1. Mg-Zr compound Mg4Zr (No. 187): r2SCAN net spin moment 0.00 μB per atom
2. α-Bi2O2(SeO3): HSE06, on the structure from r²SCAN+rVV10, of the electrons alone, at long wavelengths HSE06-calculated refractive-index anisotropy Δn 0.114, HSE06 refractive index 2.129
3. zirconium tin oxide ZrSnO3 (No. 148), (0001) facet: r2SCAN surface energy γ 0.03 J m-2
4. Y2InB2 (P-6m2), (10-12) surface: r2SCAN surface energy γ 1.06 J m-2